Calculated properties

| formula | case | method | remark | most stable defect charge state with the Fermi energy at the amorphous InGaZnO4 valence-band edge [e] | most stable charge state when EF lies at the CBM of a-InGaZnO4 [e] |
|---|---|---|---|---|---|
| interstitial O near the interface of amorphous HfO2 on amorphous InGaZnO4 | 5.5 Å into the amorphous HfO2 from interface 2, bonded to 2 Hf + 1 O at charge +2, bonded to 3 Hf at charge -2 | r²SCAN | one site in one model; shallow levels aren't counted; the defect moves or rebonds away from this site | 2 | -2 |